First-principles data

| compound | symmetry | experimental value | theory | result |
|---|---|---|---|---|
| D022 HfGa₃ | - | - | DFT (r2SCAN) | theoretical density 9.59 g cm⁻³; energy above the convex hull of competing phases -37 meV per atom; cohesive energy 4.13 eV per atom; density of states at the Fermi energy 0.24 per eV per atom |
| FeSbO4 | P-421m | FeSbO4 (rutile, P42/mnm): density 6 g/cm³ (powder) | DFT (r2SCAN) | theoretical density 6.06 g cm⁻³; energy above the convex hull of competing phases -78 meV per atom; cohesive energy 4.70 eV per atom |
| V₃O₄ | I4₁md | - | r2SCAN+U | theoretical density 4.77 g cm⁻³ |
| rubidium manganese tribromide | Cmcm | RbMnBr3 (CsNiCl3 type, P63/mmc): density 4 g/cm³ (X-ray diffraction) | r2SCAN+U | theoretical density 4.18 g cm⁻³ |
| ScRh2P | Pnma | - | DFT (PBE) | theoretical density 7.76 g cm⁻³; energy above the convex hull of competing phases -28 meV per atom; cohesive energy 5.82 eV per atom; density of states at the Fermi energy 0.61 per eV per atom |
| Ni2TeSe | P-6m2 | - | DFT (r2SCAN) | theoretical density 7.67 g cm⁻³; energy above the convex hull of competing phases 66 meV per atom; cohesive energy 3.73 eV per atom; density of states at the Fermi energy 0.35 per eV per atom |
| SiAsH | P3m1 | - | r2SCAN+rVV10 | theoretical density 2.98 g cm⁻³; cohesive energy 3.44 eV per atom |
| VSI | P2₁/m | - | r2SCAN+rVV10 | theoretical density 4.54 g cm⁻³; energy above the convex hull of competing phases 30 meV per atom; cohesive energy 4.13 eV per atom |
| V₃O₂N₂H | P6̄m2 | - | DFT (PBE) | theoretical density 5.32 g cm⁻³; energy above the convex hull of competing phases 83 meV per atom; cohesive energy 5.81 eV per atom; density of states at the Fermi energy 0.43 per eV per atom |
| Sr₂IrH₅ | I4mm | Sr2IrH5 (fluorite-type metal lattice, Fm-3m): density 5.46 g/cm³ | r2SCAN+rVV10 | theoretical density 5.66 g cm⁻³; energy above the convex hull of competing phases -43 meV per atom; cohesive energy 3.60 eV per atom |
| Li3B2O4F | P-1 | - | DFT (r2SCAN) | theoretical density 2.21 g cm⁻³; energy above the convex hull of competing phases 27 meV per atom; cohesive energy 5.59 eV per atom |
| Rb₂CoFeO₄ | Pc | - | r2SCAN+U | theoretical density 4.31 g cm⁻³; energy above the convex hull of competing phases 5 meV per atom |
| Ba₃FeOsO₇ | I4mm | - | r2SCAN+U | theoretical density 7.27 g cm⁻³; energy above the convex hull of competing phases 7 meV per atom |
| Ni₃V₂S₆ | C2/m | - | DFT (r2SCAN) | theoretical density 4.57 g cm⁻³; energy above the convex hull of competing phases 32 meV per atom; cohesive energy 4.52 eV per atom |
| ordered Hf₀.₇₅Zr₀.₂₅O₂ | P1 | - | DFT (r2SCAN) | theoretical density 9.33 g cm⁻³; energy above the convex hull of competing phases 20 meV per atom; cohesive energy 7.73 eV per atom |
| W₁₂P₇ | P6̄ | - | DFT (PBE) | theoretical density 14.48 g cm⁻³; energy above the convex hull of competing phases 170 meV per atom; cohesive energy 6.72 eV per atom; density of states at the Fermi energy 0.50 per eV per atom |
| ThMnNiGe₂ | P4₂/mmc | - | DFT (r2SCAN) | theoretical density 9.19 g cm⁻³; cohesive energy 4.94 eV per atom; density of states at the Fermi energy 0.535 per eV per atom |
| Li₃U₄O₁₂ | P312 | - | DFT (r2SCAN) | theoretical density 7.86 g cm⁻³; energy above the convex hull of competing phases 30 meV per atom; cohesive energy 6.38 eV per atom |
| CsFe3F10 | P4/mmm | - | r2SCAN+U | theoretical density 3.78 g cm⁻³; energy above the convex hull of competing phases 6 meV per atom |
| RbCr₂H₅S | Amm2 | - | DFT (r2SCAN) | theoretical density 2.44 g cm⁻³; cohesive energy 2.74 eV per atom |
| AgCr₂S₃Cl | R3̄m | - | DFT (PBE) | theoretical density 4.16 g cm⁻³; energy above the convex hull of competing phases 74 meV per atom; cohesive energy 3.68 eV per atom |
| CsB₂F₇ | C2 | - | DFT (PBE) | theoretical density 2.51 g cm⁻³; energy above the convex hull of competing phases 7 meV per atom; cohesive energy 5.08 eV per atom |
| Ca2YCuS4 | Amm2 | - | DFT (r2SCAN) | theoretical density 3.50 g cm⁻³; energy above the convex hull of competing phases 25 meV per atom; cohesive energy 5.02 eV per atom |
| LiCu2Si | Fm-3m | - | DFT (PBE) | theoretical density 5.63 g cm⁻³; energy above the convex hull of competing phases -48 meV per atom; cohesive energy 3.53 eV per atom; density of states at the Fermi energy 0.23 per eV per atom |